Simulation summary

## LaYTi [P4/nmm]
r2SCAN results
saturation magnetic polarisation J_s: 0.089 T
spin polarization ratio at the Fermi level: -27 %

## La3Co13B2 [P6/mmm]
r2SCAN results
saturation magnetic polarisation J_s: 0.79 T
spin polarization ratio at the Fermi level: -62 %

## HfCoZn [P-62m]
r2SCAN results
saturation magnetic polarisation J_s: 0.047 T
spin polarization ratio at the Fermi level: 3 %

## MgFeO3 [Pnma]
r2SCAN+U results
saturation magnetic polarisation J_s: 0.98 T
spin polarization ratio at the Fermi level: 100 %

## C12H16Br2CuN8 [C2/c]
r2SCAN+rVV10 results
saturation magnetic polarisation J_s: 0.029 T

## KBa2MnCl8 [P-1, #2]
r2SCAN+U+rVV10 results
saturation magnetic polarisation J_s: 0.14 T

## Ce2Co15Ga2 [R-3m, #166]
r2SCAN results
saturation magnetic polarisation J_s: 1.04 T
spin polarization ratio at the Fermi level: -55 %

## Am2Zr7O16 [R-3, #148]
r2SCAN results
saturation magnetic polarisation J_s: 0.51 T